Al substituting for Ti at the (113) twin boundary in C54 TiSi2, substituting for Ti 2.0 Å from the boundary plane, one solute atom per 0.72 nm², with a the shortest axis and c the longest | r²SCAN (remark: not checked against measurements) | energy change on moving the solute from a substitutional site in bulk TiSi2 to the segregation site -0.61 eV